DFT results

formula	system	theory	remark	log10 of the rate constant of the reaction from the adsorbed state in s⁻¹ (250 °C)
bare Ru(0001)	reaction [C6H5S]* + Ru(EtCp)2 → EtCp* + [C6H5S]Ru(EtCp)* (Ru(EtCp)2 = bis(ethylcyclopentadienyl)ruthenium) at a full inhibitor layer of benzenethiol (bound by PhSH → C6H5S* + ½ H2; 1.9 per nm²), 1.57 nm² cell, gas at 10 Pa	transition-state theory on rev-vdW-DF2//r2SCAN+rVV10	not checked against measurements; from a constrained structure, not a true saddle; with estimated vibrations	-21.0
amorphous SiO2 with 4.1 OH/nm²	reaction O-[C3H9Si]* + Al(iBu)3 → O-Al(iBu)2* + [C3H9Si]iBu (Al(iBu)3 = triisobutylaluminium) at a full inhibitor layer of (dimethylamino)trimethylsilane (bound by SiMe3(NMe2) + H* → SiC3H9* + C2H7N; 2.8 per nm²), 1.45 nm² cell, gas at 10 Pa	transition-state theory on optB88-vdW//r2SCAN+rVV10	not checked against measurements; from a constrained structure, not a true saddle; one patch of a glass that a learned potential made; the slab has a lower form; with estimated vibrations	-9.7